Calculated properties

With CCSD(T)//PBE0-D3(BJ), we obtain for the gas-phase reaction ReCl(CO)5 → Re(CO)5 + Cl a bond dissociation enthalpy at 298 K of 360.4 kJ/mol.